Relaxed structures from a DFT study of the aqueous cleavage of the Ti-O bond of Ti(OH)F2-OTi(OH)3 (a cluster model of TiO2) by HCl; 3 further explicit waters, its parts already together

They can include metastable forms and fragments. Learned potentials proposed many of the starting structures.

The reactants' complex (1 Cl, 2 F, 11 H, 8 O and 2 Ti atoms, singlet), relaxed in B3LYP-D4 in a continuum of water:
24
pbc="F F F"
O 1.179 -1.856 2.191
Ti 1.933 -1.511 0.609
O 0.923 -2.291 -0.72
O 3.671 -1.99 0.535
O 1.725 0.302 0.27
Ti 0.696 1.441 -0.602
O -0.576 -0.07 -1.297
F 1.325 3.068 -0.1
F 1.502 1.424 -2.227
Cl -1.615 -0.757 2.78
O -0.968 2.609 -1.468
O -0.616 1.563 1.05
O -2.873 -0.502 -0.096
H 0.257 -1.559 2.431
H 1.308 -2.804 -1.449
H 4.181 -2.434 1.233
H -0.13 -0.954 -1.266
H -1.472 -0.206 -0.856
H -1.53 2.169 -2.128
H -0.744 3.478 -1.841
H -1.411 2.108 0.926
H -0.889 0.782 1.606
H -2.593 -0.69 0.83
H -3.285 -1.323 -0.409

The products' complex (1 Cl, 2 F, 11 H, 8 O and 2 Ti atoms, singlet), relaxed in B3LYP-D4 in a continuum of water:
24
pbc="F F F"
O 3.46 -1.738 1.376
Ti 2.027 -0.898 0.681
O 2.056 -0.878 -1.164
O 0.465 -1.75 1.177
O 1.934 0.819 1.197
Ti -1.801 1.523 1.185
O -1.811 -0.481 0.638
F -3.375 1.524 0.291
F -1.299 0.857 2.796
Cl -2.23 3.621 2.111
O 0.146 0.789 -2.106
O -0.4 1.921 0.178
O -2.128 -0.753 -1.972
H 4.098 -1.376 2.014
H 2.408 -1.604 -1.705
H 0.425 -2.484 1.811
H -1.986 -0.652 -0.337
H -0.984 -0.991 0.871
H 0.449 1.343 -2.842
H 0.898 0.183 -1.878
H -0.208 1.553 -0.75
H 1.144 1.355 0.943
H -1.967 -1.647 -2.311
H -1.321 -0.235 -2.203

An intermediate (1 Cl, 2 F, 11 H, 8 O and 2 Ti atoms, singlet), relaxed in B3LYP-D4 in a continuum of water:
24
pbc="F F F"
O 0.887 2.318 -1.15
Ti 1.496 0.598 -1.439
O 3.22 0.578 -1.999
O 0.367 -0.163 -2.607
O 1.361 -0.29 0.152
Ti 0.938 -1.241 1.608
O -0.447 0.312 2.073
F 1.919 -2.735 1.283
F 2.118 -0.505 2.777
Cl -0.273 -2.361 3.426
O -1.94 -0.501 -1.232
O -0.64 -2.103 0.442
O -1.465 1.805 0.128
H 1.468 3.035 -0.848
H 3.517 0.357 -2.898
H -0.552 -0.359 -2.283
H -0.849 0.887 1.358
H -1.146 0.109 2.714
H -2.844 -0.706 -1.514
H -1.966 0.381 -0.785
H -1.163 -1.522 -0.183
H -1.284 -2.629 0.944
H -2.046 2.545 0.362
H -0.676 2.189 -0.328

An intermediate (1 Cl, 2 F, 11 H, 8 O and 2 Ti atoms, singlet), relaxed in B3LYP-D4 in a continuum of water:
24
pbc="F F F"
O 0.541 1.625 -0.65
Ti 1.668 -0.024 0.11
O 0.566 0.588 1.916
O 2.706 -0.07 -1.385
O 0.227 -1.056 -0.352
Ti -1.504 -1.21 -0.816
O -1.783 0.628 -1.245
F -1.853 -2.959 -0.3
F -1.233 -1.693 -2.571
Cl -2.264 -0.582 1.527
O 2.643 -1.148 1.154
O -3.714 -1.347 -1.263
O 2.827 1.714 0.81
H 0.502 2.437 -0.122
H 0.929 0.26 2.755
H 2.502 0.394 -2.212
H -0.409 1.366 -0.884
H -2.539 1.13 -0.905
H 2.513 -1.389 2.084
H -0.371 0.263 1.884
H -4.237 -0.53 -1.225
H -4.204 -1.998 -0.734
H 3.786 1.625 0.686
H 2.702 1.974 1.738

An intermediate (1 Cl, 2 F, 11 H, 8 O and 2 Ti atoms, singlet), relaxed in B3LYP-D4 in a continuum of water:
24
pbc="F F F"
O 2.928 -2.084 0.41
Ti 1.396 -1.149 0.47
O -0.052 -2.205 0.901
O 1.52 0.209 1.612
O 0.98 -0.436 -1.225
Ti -0.932 0.142 -2.091
O -1.338 1.036 -0.234
F -0.293 -0.528 -3.667
F -2.475 0.776 -2.802
Cl 0.264 2.235 -2.461
O -2.099 -0.552 1.767
O -1.586 -1.384 -1.377
O 0.551 2.628 0.915
H 3.748 -1.908 0.901
H -0.001 -3.169 1.017
H 1.216 1.14 1.429
H -1.65 0.455 0.519
H -0.708 1.691 0.155
H -1.916 -0.155 2.632
H -1.41 -1.242 1.647
H -1.229 -1.846 -0.589
H 1.718 -0.049 -1.727
H 0.328 3.299 1.58
H 1.04 3.096 0.218

An intermediate (1 Cl, 2 F, 11 H, 8 O and 2 Ti atoms, singlet), relaxed in B3LYP-D4 in a continuum of water:
24
pbc="F F F"
O -1.487 -3.003 0.164
Ti -1.231 -0.849 0.294
O -1.364 -0.682 -1.592
O -2.741 -0.591 0.884
O -0.376 0.956 0.564
Ti 0.986 2.227 -0.269
O -0.378 -1.39 2.276
F 2.164 0.759 -0.356
F -0.348 3.485 -0.301
Cl 2.346 3.463 -1.755
O 1.036 -1.626 -0.162
O 1.686 2.828 1.293
O 0.138 1.408 -2.117
H -2 -3.417 0.878
H -2.24 -0.567 -1.99
H -0.434 0.589 -2.002
H 0.592 -1.427 2.306
H -0.646 -0.815 3.011
H 1.094 -2.088 -1.012
H 1.569 -0.806 -0.276
H 2.45 2.416 1.728
H -0.884 1.461 1.221
H 0.756 1.22 -2.839
H -0.691 -3.551 0.054

The products' complex (1 Cl, 2 F, 11 H, 8 O and 2 Ti atoms, singlet), relaxed in B3LYP-D4 in a continuum of water:
24
pbc="F F F"
O 0.945 -1.701 2.341
Ti 1.21 -0.847 0.766
O -0.891 -1.085 0.439
O 0.981 0.951 1.224
O 1.089 -0.245 -1.279
Ti -1.986 1.998 -1.298
O -1.115 2.387 0.598
F -2.463 2.518 -3.008
F -0.142 2.011 -1.764
Cl -3.822 3.18 -0.346
O 1.174 -2.777 -0.327
O -2.363 0.385 -1.18
O 3.022 -0.909 0.668
H 0.295 -2.381 2.579
H -1.439 -1.221 1.227
H -0.319 1.827 0.863
H 1.749 1.541 1.149
H -1.702 2.443 1.367
H 0.351 -3.285 -0.237
H 1.893 -3.386 -0.093
H -1.431 -0.532 -0.201
H 0.63 0.611 -1.485
H 0.785 -0.901 -1.925
H 3.551 -0.582 -0.077

The reactants' complex (1 Cl, 2 F, 11 H, 8 O and 2 Ti atoms, singlet), relaxed in B3LYP-D4 in a continuum of water:
24
pbc="F F F"
O 1.406 -0.568 0.025
Ti -0.652 -0.705 -0.822
O -2.142 -0.588 -1.858
O -0.561 -2.485 -0.428
O -1.263 0.006 0.723
Ti -1.057 0.918 2.279
O -0.046 1.245 -1.589
F -1.557 0.371 3.952
F -2.559 1.955 2.096
Cl 2.341 2.345 0.015
O 0.547 -1.201 -2.607
O 0.191 2.198 2.231
O 0.49 -0.603 2.617
H 1.848 0.324 0.027
H -2.206 -0.964 -2.751
H -0.671 -3.189 -1.087
H 0.689 1.727 -1.129
H -0.781 1.876 -1.665
H 0.347 -2.048 -3.037
H 2.046 -1.19 -0.359
H 0.908 2.273 1.545
H 0.544 -0.531 -3.31
H 1.019 -0.734 1.798
H 1.12 -0.431 3.335

A reactant or product on its own (1 Cl, 2 F, 1 H, 1 O and 1 Ti atoms, singlet), relaxed in B3LYP-D4 in a continuum of water:
6
pbc="F F F"
O -0.195 1.368 0.22
Ti -0.08 -0.384 0.082
F -0.661 -0.929 -1.499
F -0.981 -1.119 1.423
Cl 2.058 -0.987 0.249
H -0.141 2.051 -0.475
